Calculated properties

Crystal	Space group	System	Functional	Electron affinity χ [eV]
SrAgCrTe3	P21/m	(010) surface, 8.4 Å film	r2SCAN	4.51
NbPo2H	#160	2D sheet, 2 layers thick	rev-vdW-DF2	3.59
KTlSe2	#140	(101) surface plane, 13.2 Å thick	PBEsol	3.71
RbO4Br	#62	(100) surface plane, 4.7 Å thick	N12-SX	2.67
nickel disulphide	#14	2D sheet, 4 layers thick	vdW-DF3-opt2	4.87
CdGa2HfO6	#164	(11-20) surface plane, 6.8 Å thick	r2SCAN	3.59
Rb2MgCl2Br2	#139	(100) surface plane, 12.5 Å thick	PBEsol+D3(BJ)	2.15
SrAg2GeS4	#23	(001) surface plane, 3.8 Å thick	mBEEF	3.69
Ga3Al2P5	#5	(100) surface plane, 17.2 Å thick	r2SCAN	3.59
potassium metatantalate	#15	(010) surface plane, 10.6 Å thick	vdW-DF	2.49
Y2Se3	R-3c	(10-11) surface, 8.8 Å film	TASK	3.49
SnSi2Ge3	#36	(010) surface plane, slab thickness 10.5 Å, H-passivated	HSE06	3.47
BaZrF6	Cmme	(110) surface, 6.3 Å film	HSE03	1.25
MnTiF6	Fm-3m	(001) surface, 15.8 Å film	PBEsol	5.19
ZrO2	-	(001) film, about 8 Å thick	WC	3.21
In2Sb4Se4Te5	-	2D sheet	PBEsol	4.80
Rb3HCl2	-	(11-20) film, about 9 Å thick ({110} on the underlying cubic axes), with Cs for the outermost Rb	HSEsol	0.74
PdN2O6	#14	2D sheet, 1L	HISS	4.34
VCdI4	-	2D sheet	WC	4.18
PbCd2Se3	#15	(010) surface plane, 6.2 Å thick	PBEsol	4.10
Cd3Se2Te	#44	(010) surface plane, 6.6 Å thick	PBEsol	4.05
KAsSeO6	#149	(11-20) surface plane, 4.8 Å thick	PBEsol	4.19
Y2PtAs2	#186	(11-20) surface plane, 8.5 Å thick	HSE06	3.59
Ga2AlNAs2	#8	(010) surface plane, 3.7 Å thick	r2SCAN+SOC	3.37